Computed values

With r2SCAN meta-GGA, we obtain for cubic ReO3 (Pm-3m, #221) a closest Re–O contact distance of 1.87 Å.
Calculations on La2Ti3VO10 (I-4m2) with r2SCAN meta-GGA yield a closest Ti–O contact distance of 1.84 Å, a closest V–O contact distance of 1.97 Å and a closest La–O contact distance of 2.48 Å.
With r2SCAN meta-GGA, we obtain for chalcopyrite CuBSe2 a closest B–Se contact distance of 2.09 Å and a closest Cu–Se contact distance of 2.38 Å.
Calculations on ZnO2 (Pa-3, #205) with r2SCAN meta-GGA yield an O–O nearest-neighbor distance of 1.48 Å and a closest Zn–O contact distance of 2.10 Å.
With r2SCAN+rVV10, we obtain for Y3C (Immm, #71) a closest Y–C contact distance of 2.47 Å.
Calculations on WC-type NbN with r2SCAN meta-GGA yield a closest Nb–N contact distance of 2.23 Å.
With r2SCAN+U, we obtain for FeB2O4 (P-1, #2) a closest B–O contact distance of 1.44 Å and a closest Fe–O contact distance of 2.10 Å.
Calculations on InZr4N3 (P63/mmc, #194) with r2SCAN meta-GGA yield a closest Zr–N contact distance of 2.27 Å and a closest In–Zr contact distance of 3.12 Å.
With r2SCAN+U, we obtain for Ca2MnGaO5 (Ima2) a closest Ga–O contact distance of 1.82 Å, a closest Mn–O contact distance of 1.92 Å and a closest Ca–O contact distance of 2.30 Å.
With r2SCAN meta-GGA, we obtain for CaMgPt (Pnma, #62) a closest Mg–Pt contact distance of 2.72 Å and a closest Ca–Pt contact distance of 3.05 Å.
With r2SCAN+rVV10, we obtain for CrPS4 (C2/m, #12) a closest P–S contact distance of 2.21 Å and a closest Cr–S contact distance of 2.36 Å.
Calculations on Ti3NbO8 (P2/m) with r2SCAN+U yield a closest Ti–O contact distance of 1.94 Å and a closest Nb–O contact distance of 2.00 Å.
Calculations on AgCuNi2F8 (Cmmm, #65) with r2SCAN meta-GGA yield a closest Cu–F contact distance of 1.93 Å, a closest Ni–F contact distance of 1.96 Å and a closest Ag–F contact distance of 2.18 Å.
With r2SCAN meta-GGA, we obtain for IrO3 (R-3c) a closest Ir–O contact distance of 1.90 Å.
With r2SCAN meta-GGA, we obtain for Hf5CN4 (R-3m, #166) a closest Hf–C contact distance of 2.26 Å and a closest Hf–N contact distance of 2.26 Å.
With r2SCAN meta-GGA, we obtain for Y2(CN2)3 (C2/m) a closest C–N contact distance of 1.21 Å and a closest Y–N contact distance of 2.34 Å.
With r2SCAN+rVV10, we obtain for PdGeBi (C2/m, #12) a closest Pd–Ge contact distance of 2.50 Å and a closest Pd–Bi contact distance of 2.86 Å.
Calculations on PaOBr2 (R3m, #160) with r2SCAN+rVV10 yield a closest Pa–O contact distance of 2.21 Å and a closest Pa–Br contact distance of 3.08 Å.
With r2SCAN meta-GGA, we obtain for BaMn3(PO4)3 (Imma, #74) a closest P–O contact distance of 1.52 Å, a closest Mn–O contact distance of 1.98 Å and a closest Ba–O contact distance of 2.73 Å.
Calculations on V2Se3 (P21/m) with r2SCAN meta-GGA yield a closest V–Se contact distance of 2.39 Å.
With r2SCAN meta-GGA, we obtain for CrAs (P63/mmc, #194) a closest Cr–As contact distance of 2.56 Å.
With r2SCAN meta-GGA, we obtain for LiNbO3-type MgTiO3 (R3c, #161) a closest Ti–O contact distance of 1.85 Å and a closest Mg–O contact distance of 2.05 Å.
With r2SCAN+rVV10, we obtain for Ge2SeS (Pmc21, #26) a closest Ge–S contact distance of 2.42 Å and a closest Ge–Se contact distance of 2.54 Å.
Calculations on Gd2Si2O7 (Pnma, #62) with r2SCAN meta-GGA yield a closest Si–O contact distance of 1.61 Å and a closest Gd–O contact distance of 2.26 Å.